DFT results

* clean β-Ga2O3(010) surface, reaction GaCl3* + TMEDA(g) → GaCl3(TMEDA)* (TMEDA = tetramethylethylenediamine) at a top Ga atom (originally bonded to 3 O), 1.37 nm² surface cell: ωB97M-V//r2SCAN+rVV10 (remark: not checked against measurements; a state may be metastable; the surface is metastable, as it has a lower form) reaction energy of the ligand's uptake -1.01 eV